{"formula": "monoclinic IrLaO4", "sg": "P2_1/c", "xc": "DFT-HSE06", "density of states within about 0.4 eV of the Fermi energy [states/eV per atom]": 0.378}
{"formula": "orthorhombic BPtV", "sg": "Cmcm", "case": "(001) facet, t_film = 7.3 Å", "xc": "DFT-r2SCAN", "surface formation energy [J m⁻²]": 2.92}